1. alpha-Al2O3 in R-3c, Y_Al, lowest-energy structure taken separately for each charge: DD-r2SCAN (remark: not checked against measurements) P_min (q = 0), lowest principal value of the elastic dipole tensor P_ij (P > 0 for expansion) 14.6 eV, second-largest principal component of the elastic dipole tensor for charge state 0 (positive if the defect expands the lattice) 26.7 eV, largest principal value of the elastic dipole tensor in charge state 0 (positive for lattice expansion) 26.7 eV
2. amorphous Ta2O5 with 4.7 OH per nm², bis(ethylbenzene)molybdenum adsorbed, 1.27 nm² cell, gas at 10 Pa: transition-state theory on HSE06-D3(BJ)//r2SCAN+rVV10 (remark: not checked against measurements; crowded by its periodic images; one patch of a glass that a learned potential made; the slab has a lower form) base-10 logarithm of the equilibrium fractional coverage of the intact adsorbate at 250 °C, without reactions -0.2
3. Si(100)-(2×1) with 0.5 ML NH2 and 0.5 ML H (one of each on every dimer, NH2 all on one side of the row), band of the bend of NH bonded to Hf and Si (the higher in wavenumber of 2 such; one mode per cell) at the reacting site after the step N-H* + HfCl4 → N-HfCl3* + HCl, computational cell 1.2 nm² in area: rev-vdW-DF2 (remark: not checked against measurements; the product may have lower forms) I_IR per cell (E ⊥ surface) 27 km/mol
4. CrB-type HfAl, (011) single crystal, transport along [100], fully diffuse surface scattering (p = 0): r2SCAN + a Boltzmann size-effect model (remark: not checked against measurements; its bulk resistivity comes from a calculation that missed its lab check) electrical resistivity at T = 295 K for a square cross-section interconnect line with 5 nm width 22.1 micro-ohm cm, electrical resistivity at T = 295 K for a square cross-section interconnect line with 10 nm width 18.0 micro-ohm cm, electrical resistivity at T = 295 K for a square cross-section interconnect line with 20 nm width 16.0 micro-ohm cm
5. C49 HfSi2 in Cmcm: r2SCAN + SOC + Boltzmann transport (remark: the same calculation in r2SCAN missed its lab check) a-axis phonon-limited resistivity at 373 K 20.2 micro-ohm cm, b-axis phonon-limited resistivity at 373 K 52.7 micro-ohm cm, ρ_ph along the c axis at 373 K 16.5 micro-ohm cm, direction-averaged phonon-limited resistivity at 373 K 23.2 micro-ohm cm
6. AlN, Be_Al-V_Al associate, total magnetic moment 1 μB for q = +1 and 0 μB for q = 0, metastable configuration at q = +1: DD-r2SCAN + one-dimensional multiphonon theory with HSE06 coupling (remark: the same atoms are lower as another defect; may be a broken-symmetry spin state; the spin is unsure; the carrier changes its orbital on the way; from an extrapolated curve; near or past the s-wave limit, so it only shows fast capture; such values missed their lab check badly, and real capture can be far faster) direct multiphonon-emission cross section for valence-band hole capture at 300 K, q = 0 6.6e-14 cm²
7. Cu in Fm-3m, silicon impurity atom on the (111) facet, unreconstructed vicinal (557) surface, A-type steps, terrace width 12.4 Å, one Si per 7.6 Å of step length, relative to Si substituting for a surface Cu atom at the terrace center: r2SCAN+rVV10 on rescaled PBEsol geometries (remark: not checked against measurements; sensitive to the k-mesh) site energy for substitution of a step-edge Cu atom -0.02 eV, site energy for substitution of a top-layer Cu atom at the foot of the step 0.20 eV, energy of the adatom site at the step, with the extra Cu atom at its bulk chemical potential 0.35 eV, relative energy of the adatom-on-terrace configuration (additional Cu atom taken at the bulk energy per atom) 1.43 eV
8. Ni4N in Pm-3m: r2SCAN+rVV10//rev-vdW-DF2 (remark: only collinear orders in a small cell were searched) total magnetic moment per formula unit 2.13 Bohr magnetons, largest atom-resolved magnetic moment 0.96 Bohr magnetons
9. β-Ga2O3 in C2/m, V_Ga, charge -1, spin 1, on the Ga site with 4 O at a mean 1.84 Å, about C2h symmetry, nucleus: Ga with 6 O at 1.92 to 2.09 Å, 1.97 Å from the atom with the most spin, mean of 4 alike: HSE06 (remark: the isotropic part lacks core polarization) principal value of A(⁶⁹Ga) closest to zero -42.8 MHz, gallium-69 hyperfine parameter along the principal axis of second-strongest coupling -43.1 MHz, ⁶⁹Ga principal hyperfine coupling constant (largest in magnitude) -43.6 MHz
10. perovskite SrTiO3 with 2 Ga for Ti and 1 O vacancy in 4 formula units, lowest arrangement found, stress-free, space group Amm2, pseudocubic axes a ≤ b ≤ c: LDA (remark: not checked against measurements; its symmetry isn't settled) a-axis length 3.825 Å, b-axis length 3.865 Å, lattice parameter c 3.900 Å, V per formula unit 57.64 Å³, mean bridging-anion bond angle between neighbouring octahedra 169.5 degrees
11. a C dangling bond (backed by three Si) near the interface of nitrided SiO2 on the polar faces of 4H-SiC, 1.0 Å into the 4H-SiC from interface 2, the C face, (000-1), of 4H-SiC against nitrided SiO2, Fermi level at the VBM of 4H-SiC, against H2 molecules: HISS (remark: one site in one model; not checked against measurements) defect formation energy with the hydrogen-passivated site as the starting structure, charge +1 2.25 eV, defect formation energy with the hydrogen-passivated site as the starting structure, charge 0 2.07 eV, defect formation energy with the hydrogen-passivated site as the starting structure, charge -1 4.21 eV
12. intermediate in the aqueous cleavage of the Si-Si bond of Si(SiH3)2(OH)-SiH3 (a cluster model of silicon) by F⁻, 3 further explicit waters, etchant at 1 mol/L, associative path; at this point: adduct: B3LYP-D4/C-PCM Si–Si distance to the leaving group 2.349 Å, Si–F bond distance (new bond) 1.864 Å, angle between the newly formed bond and the leaving-group bond 85 degrees
13. the reactant complex of the gas-phase reaction CH3CH2OH + Si(OH)3(Si(OH)3) → SiH(OH)3 + Si(OH)3(OCH2CH3), singlet; second reactant: a molecular model of an oxygen vacancy, which is an Si-Si bond; surface modeled: silica: ωB97X-D3(BJ) scissile H–O bond distance 0.97 Å, H-O Mayer bond order (bond broken by the reaction) 0.94, Si···Si separation for the bond broken by the reaction 2.33 Å, Mayer index for the Si–Si bond that undergoes scission 0.88, r_H–Si (bond formed during the reaction) 3.04 Å, hydrogen-silicon bond order from Mayer analysis for the bond that the reaction forms 0.00
14. cyclo[CH2CHCHCHCH2CHCHCH](ads) + O(ads) → cyclo[CCHCH2CHCHCHCH2CH](ads) + OH(ads) on Rh(111): optB88-vdW//rev-vdW-DF2 (remark: not checked against measurements) surface reaction energy ΔE, each adsorbate in its own cell 0.39 eV
15. [1-10]-axis Σ11 (113) symmetric tilt CSL boundary in Au (fcc): PBEsol (remark: the same calculation in r2SCAN missed its lab check; sensitive to the k-points) σ_GB (grain boundary energy) 0.174 J/m²
16. baddeleyite (ZrO2), N_O-V_O associate, charge 0, spin 1/2, on the O site with 4 Zr at a mean 2.21 Å and the O site with 3 Zr at a mean 2.09 Å, about C1 symmetry, nucleus: Zr with 5 O at 2.09 to 2.18 Å and 1 N at 2.12 Å, 4.14 Å from the atom with the most spin: r2SCAN on HSE06 geometries spin density integrated over the atom's Voronoi cell 0.173 electrons